Computed values

compound; system; theory; remark; ¹⁷O quadrupolar coupling constant C_Q [MHz]; quadrupolar asymmetry parameter ηQ
amorphous InGaZnO4; "O atom (bonded to 1 In, 1 Ga and 1 Zn; 2.84 Å from the defect) at an O vacancy holding one H (charge -1; as H on metal; the missing O was bonded to 3 In and 1 Zn; nearest metals Zn at 1.5 Å, Zn at 1.7 Å, Zn at 1.8 Å, Zn at 2.4 Å and Zn at 3.2 Å)"; r2SCAN; "such values missed their lab check; a learned potential made the glass; metals trap two of the electrons, and in HSE06 such forms are almost never as stable as charge +1; includes a lasting rearrangement of the glass"; -3.68; 0.70